r²SCAN+rVV10 run on Si22C22O33H66 model of organosilicate glass (SiCOH) with a methyl-to-silicon ratio of 1, reaction Si-CH3 + HCl → Si-Cl + CH4 of one molecule with one Si-CH3 bond, scission of a representative 1.84 Å bond, with 3 O and 1 C around the attacked silicon and 3 H and 1 Si around the leaving carbon, whose other bonds lie 111°, 111° and 111° from it (remark: barely checked against measurements; the glass is a bond-switching model; probably about 0.2 eV too low, to judge by coupled cluster on molecules) finished: transition-state energy (relative to the free gas and the empty glass) = 1.60 eV, activation barrier (from the molecule's lowest state beside the bond) = 2.09 eV
HSE06 run on substitutional Ag on the Te site in freestanding 2H-MoTe2 monolayer (remark: such values missed their lab check) finished: transition level above valence band (+1/0) = 0.40 eV, transition level below conduction band (+1/0) = 1.17 eV, transition level relative to the vacuum level (+1/0) = -4.82 eV, transition level above valence band (0/-1) = 1.01 eV, transition level below conduction band (0/-1) = 0.56 eV, transition level relative to the vacuum level (0/-1) = -4.21 eV
ωB97M-V/SMD//B3LYP-D4 with no outer waters and a literature proton hydration energy run on the aqueous equilibrium [Cr(NH3)(H2O)5]³⁺ ⇌ [Cr(NH3)(OH)(H2O)4]²⁺ + H⁺ (remark: this method missed its lab check; the method's mean absolute error on like measurements is 4.1 log units) finished: pKa at 25 °C = -4.4, standard Gibbs energy of reaction at 25 °C = -25.3 kJ/mol
HSE06 on r²SCAN+rVV10 geometries run on Si:HfO2 in the antipolar Pbca phase, 6.25 cation% Si, in-plane lattice fixed to the polar phase's (111) plane at -2% biaxial strain, most stable orientation of this phase, one Hf30Si2O64 special quasirandom structure (remark: not checked against measurements) finished: energy relative to the polar Pca21 film = 9.2 meV per formula unit
HSE06 run on near-interface trivalent silicon (two N back bonds, one O back bond), Si2N2O on Si(001), 3.4 Å into the amorphous Si2N2O from interface 2, total charge 0, reaction: Si-H + H′2 → Si-H′ + HH′ (remark: one path at one site in one model; not checked against measurements) finished: energy of the initial state relative to the neutral passivated site alone and H2 in the gas = 0.36 eV, energy of the transition state relative to the neutral passivated site alone and H2 in the gas = 2.77 eV, energy of the final state relative to the neutral passivated site alone and H2 in the gas = 0.36 eV
ωB97M-V//ωB97X-D3(BJ) run on gas-phase dissociative electron attachment e⁻ + Al(iBu)2 → Al(iBu) + iBu⁻ (remark: not checked against measurements) finished: thermochemical threshold energy at 0 K = 1.62 eV
r²SCAN+rVV10//rev-vdW-DF2 run on reaction AlH(N(CH3)3)* → AlH* + N(CH3)3* on Al-terminated θ-CuAl2(001) (remark: this method puts whole depositions too far uphill) finished: reaction energy (each species adsorbed separately) = 0.01 eV
optB88-vdW//r²SCAN+rVV10 run on amorphous MoO3 with an OH density of 4.1 nm⁻², as a model of native Mo oxide, reaction [C4H9O3P]H* + HfCl4 → [C4H9O3P]HfCl3* + HCl at a full inhibitor layer of butylphosphonic acid (bound by BuPO3H2 + OH* → PC4H10O3* + H2O; 3.4 per nm²), less one molecule per cell,, supercell area of 1.46 nm² (remark: not checked against measurements; one patch of a glass that a learned potential made; the reference layer relaxed to a lower form) finished: reaction energy (from the separated reactants to the adsorbed products) = -1.23 eV
r²SCAN+rVV10 run on SiI4 adsorbate on a bare silicon (100) substrate, p(2×2) buckled-dimer surface, undissociated, 0.85 molecules/nm² (remark: at best metastable, as a reacted form is lower in r2SCAN+rVV10) finished: net Bader charge on the adsorbate = -0.01 e, vacuum level shift on adsorption = -0.59 eV
ωB97M-V//ωB97X-D3(BJ) run on gaseous Ta(OEt)⁻, anion of: ethoxotantalum finished: ground-state spin multiplicity = 4
PBEsol with a finer k-mesh on r²SCAN+rVV10 geometries run on a shorted capacitor of tetragonal (P42/nmc) HfO2 (100) between W(110) electrodes, 8 cation planes thick, clamped to the polar phase's lattice, pseudocubic indices, fourfold axis in the plane along the polar phase's long axis, bcc W strained to fit the film, abrupt single-domain model (remark: not checked against measurements) finished: energy relative to the same capacitor with a polar film = 80 meV per formula unit
r²SCAN run on amorphous In-Ga-Zn-O (In:Ga:Zn = 2:1:2), In atom (neighbours O at 2.08, 2.10, 2.23, 2.30, 2.33 and 2.52 Å; nearest metal Zn at 3.13 Å; 3.67 Å from the defect) at an O vacancy (charge +1; the missing O was bonded to 2 In and 2 Zn; nearest metals In at 2.3 Å, In at 2.3 Å, Zn at 2.7 Å, Zn at 3.1 Å and In at 3.7 Å) (remark: a learned potential made the glass; it may ionize in a larger cell; this form is never the stable one in HSE06) finished: net s spin on the atom (in its PAW sphere) = 0.006 electrons, net p spin on the atom (in its PAW sphere) = 0.001 electrons, net d spin on the atom (in its PAW sphere) = 0.000 electrons
r²SCAN run on Co segregant at the Ti-terminated Ir(111)/TiN(111) coincidence interface, solute coverage 1 atom per 1.02 nm², 16:13 coincidence cell, 13.9° rotation, TiN strained 0.8% and 0.8% (remark: not checked against measurements; an idealized interface, with no sites tried inside the TiN; the conductor would break within itself first) finished: free-surface segregation energy from a substitutional site in bulk Ir (negative if bound) (solute on the Ir fracture surface) = -0.30 eV
r²SCAN run on Al3Ni2 (P-3m1, #164), O interstitial defect, most stable site, O next to 4 Al, host Ni displaced off the lattice sites, O taken from H2O with release of H2 (remark: not checked against measurements) finished: solution energy (without zero-point energy) = -0.09 eV, solution energy (with zero-point energy) = -0.32 eV
harmonic transition-state theory on rev-vdW-DF2 run on reaction HCl* + O* → OH* + Cl* on Ru(0001) (remark: this method missed its lab check on barriers) finished: log10 of the backward rate constant in s⁻¹ (300 °C, per site at unit coverages) = 3.4
r²SCAN run on bcc W(110) / Si-terminated fluorite NiSi2(111) junction, stack order bottom → top, 15:8 coincidence-lattice match, strained by at most 2%, twist angle 5° between consecutive crystals' close-packed rows (remark: an idealized interface) finished: interlayer spacing (between the lower W and the upper NiSi2) = 2.03 Å, shortest W-Si distance (between the lower W and the upper NiSi2) = 2.42 Å, shortest W-Ni distance (between the lower W and the upper NiSi2) = 2.48 Å
r²SCAN + T-matrix and Boltzmann transport run on zinc-blende silicon carbide, Mo incorporated on the Si sublattice, charge +2, defect conc. 1E20 cm-3, w/o free-carrier scattering (remark: this method missed its lab check on dopants that give free carriers; may not be converged in the phonon mesh) finished: lattice thermal conductivity at 300 K (with only the defect's mass change) = 231 W/(m K)
G₀W₀@r²SCAN + r²SCAN relaxation energies run on CaF2 (Fm-3m), interstitial Zn (remark: a lower state may be missing; the host's gap may be too narrow; not converged with the cell's size; not checked against measurements) finished: transition level above valence band (+2/0) = 7.42 eV, transition level above valence band (0/-2) = 10.39 eV
HSE06-D3//r²SCAN+rVV10 run on Si(OEt)4 adsorbed on hydroxylated anatase TiO2(001), with 4.7 terminal OH per nm², undissociated, 0.78 molecules/nm² (remark: not checked against measurements; the real surface's reconstruction is left out) finished: adsorption energy (negative if bound) = -1.80 eV
ωB97M-V//ωB97X-D3(BJ) run on ionizing collision of an electron with a free SnBrI3 molecule producing SnI3 + Br⁺ + 2e (remark: not checked against measurements) finished: thermochemical threshold energy at 0 K = 14.52 eV
LAK + Boltzmann transport with a constant relaxation time run on CoTaSi (Pnma, #62), crystal structure from r2SCAN, cell edges b, a, c in order of increasing length (remark: the same calculation in r2SCAN missed its lab check on Hall coefficients for a constant mean free path; the mean Hall coefficient's sign depends on the scattering that is assumed) finished: ordinary weak-field Hall coefficient at 295 K (negative if electron-like) (field along a) = -36.8 ×10⁻¹⁰ m³/C, ordinary weak-field Hall coefficient at 295 K (negative if electron-like) (field along b) = 1.40 ×10⁻¹⁰ m³/C, ordinary weak-field Hall coefficient at 295 K (negative if electron-like) (field along c) = -8.49 ×10⁻¹⁰ m³/C, ordinary weak-field Hall coefficient at 295 K (negative if electron-like) (averaged over directions) = -14.6 ×10⁻¹⁰ m³/C
r²SCAN run on F_i defect in amorphous In-Ga-Zn oxide, cation ratio In:Ga:Zn = 1:1:2, site of a twofold-coordinated fluoride anion at charge -1, F–Ga and F–In distances of 2.05 and 2.15 Å respectively, Fermi energy at the conduction band edge, with respect to ½F2 (remark: a learned potential made the glass; not checked against measurements; one site in one model) finished: formation energy (charge -1) = -2.79 eV
transition-state theory on HSE06-D3(BJ)//r²SCAN+rVV10 run on otherwise adsorbate-free Si(001)-(2×1), reaction H* + H* → H2(g) (recombinative desorption) at neighbouring atoms of two dimers in one row (Si-H and Sn-H), surface supercell of 2.36 nm² (remark: r2SCAN+rVV10 missed its lab check on barriers; a state with two lone dangling bonds may have a lower, spin-polarized form) finished: log10 of the rate constant of crossing the barrier in s⁻¹ (400 °C) = 1.9, log10 of the rate constant of crossing the barrier in s⁻¹ (600 °C) = 4.5, log10 of the rate constant of crossing the barrier in s⁻¹ (800 °C) = 6.1, log10 of the rate constant of crossing the barrier in s⁻¹ (1000 °C) = 7.3
optB88-vdW//rev-vdW-DF2 run on RhSi(011) surface reaction SiCl3OC(CH3)(CHC(CH3)(O)) → SiCl2OC(CH3)(CHC(CH3)(O)) + Cl (all species adsorbed, Si termination, MnP prototype, axes b < a < c) (remark: the same calculation in rev-vdW-DF2 missed its lab check; a lower, chelated state may have been missed) finished: activation barrier from the adsorbed reactant = 0.88 eV